## TlBaMg2VO4(PO4)2 [P-3]
r²SCAN+rVV10 results
shear modulus G: 38 GPa
Young's modulus: 96 GPa

## Ti₃B₄C₂ [R3̄m]
r2SCAN results
E_f: -0.56 eV per atom

## CdZnAsCl [Pna2₁]
r2SCAN results
shear modulus G: 12 GPa
Young's modulus: 31 GPa

## Rb2PbS3 [C2/m]
r2SCAN results
cell volume per atom: 34.5 Å3/atom

## Ba₃PtZrS₆ [Cc]
r2SCAN results
magnetic moment per atom: 0.00 Bohr magnetons per atom

## Cu₄NiMn₇O₁₆ [C222₁]
r²SCAN+U results
mass per unit volume: 5.47 g/cm^3
energy above the convex hull of competing phases: 21 meV per atom
DOS(EF): 0.12 per eV per atom

## Co₃WN₄(210) slab [Pmn2₁]
r2SCAN results
surface energy: 1.45 J m⁻²

## Fe₁₃Si₃(110) slab [Pm3̄m]
RPBE results
Ead of O using RPBE: -0.70 eV
Ead of C using RPBE: 1.31 eV
DFT-RPBE ΔΔE_ads(C − O): 2.01 eV

## ThCuAsO [P4/nmm]
r2SCAN results
magnetic moment per atom: 0.00 Bohr magnetons per atom

## palmierite-type Ba₃Nb₂O₈ [R3̄m]
r2SCAN results
mass per unit volume: 5.32 g/cm^3
energy above the convex hull of competing phases: 24 meV per atom
cohesive energy: 6.37 eV per atom

## CuZn10GaS12 [P31m]
r²SCANh results
mass per unit volume: 4.15 g/cm^3

## Mg₃Rh₂Cu₂CdSb₄(100) slab [Pm]
the study of adsorption in HSE06 (starting from r²SCAN+rVV10's structures) results
HSE06 adsorption energy of H: -0.25 eV

## Co5Ni2Pt5 [P21/m]
r2SCAN results
largest local moment: 2.24 μB
net magnetization: 1.06 T
Fermi-level spin polarization magnitude: 63 %
ferromagnetic stabilization energy relative to the lowest competing magnetic order: 40 meV per magnetic atom

## tetratantalum hafnium pentacarbide [I4/m]
r2SCAN results
magnetic moment per atom: 0.00 Bohr magnetons per atom

## Rb₂ScAl₉C₂Se₁₂ [P4̄m2]
r2SCAN results
cell volume per atom: 22.6 Å3/atom

## In3Te2 [R-3m]
r²SCAN+rVV10 results
shear modulus G: 20 GPa
Young's modulus: 51 GPa

## (NH4)3Zn5In2F15 [C2]
r2SCAN results
magnetic moment per atom: 0.00 Bohr magnetons per atom

## In5Te [Cm], (20-1) surface
r2SCAN results
surface energy: 0.21 J m⁻²

## LiAg₂SbS₄ [I4̄]
an optimally tuned hybrid (PBE-based) results
tuned short-range exact-exchange mixing parameter: 28.3 %
second central moment of the Wannier function used in the tuning procedure: 1.97 Å²

## Sc₄Nb₄F₂₇ [I4/mmm]
r2SCAN results
E_f: -3.66 eV per atom

## TiV₂O₇ [Pa3̄], metal: Li, role: cathode
r2SCAN results
mean discharge potential against lithium with a lower cut-off of 1.5 V: 2.60 V
lithium storage capacity with a lower cutoff voltage of 1.5 V: 410 mAh/g
volume expansion on discharge to 1.5 V vs. Li metal: -25 %

## MgZn₂Te₂Se [P3m1]
r2SCAN results
shear modulus G: 22 GPa
Young's modulus: 57 GPa

## NaNbSb [P4/nmm]
r²SCAN+rVV10 results
cell volume per atom: 23.4 Å3/atom

## Re₂P(210) slab [Pnma]
r2SCAN results
WF: 4.85 eV

## Hf₂N₂Te [P2₁/m]
r²SCAN+rVV10 results
cell volume per atom: 17.9 Å3/atom

## Sc2Hf5Ti2N10 [C2/m]
r2SCAN results
magnetic moment per atom: 0.00 Bohr magnetons per atom

## Zr₆Pd₁₆Al₇ [Fm3̄m]
r2SCAN results
shear modulus G: 65 GPa
Young's modulus: 172 GPa

## B3 beryllium selenide, face: (1 1 0)
r²SCAN+rVV10 results
γ_(110) for the most stable termination: 0.72 J m⁻²

## Zn₄GaAl₅S₁₂ [P1]
r2SCAN results
bulk modulus B0: 41 GPa

## LiCuCdGeS₄ [I4̄]
HSE06+D3 results
magnetic moment per atom: 0.00 Bohr magnetons per atom

## Cs₂TiW₃O₁₂(112̄0) slab [R3m]
r2SCAN results
ionization potential: 7.56 eV

## B3 zinc monoxide
r²SCAN+rVV10, averaged at 300 K results
direction-averaged hole mass: 1.56 m_0
lab value: ZnO (P63mc): hole mass = 0.59 m_e (overall value)